First-principles data

[r²SCAN+rVV10] potassium lead chloride K2PbCl6 in P2_1/c: energy to give off Cl2 = 0.77 eV per molecule, mass that the first step gives off as Cl2 = 14.2 %
[r²SCAN+rVV10] molysite (FeCl3) in R-3: energy to give off Cl2 = 2.34 eV per molecule, mass that the first step gives off as Cl2 = 21.9 %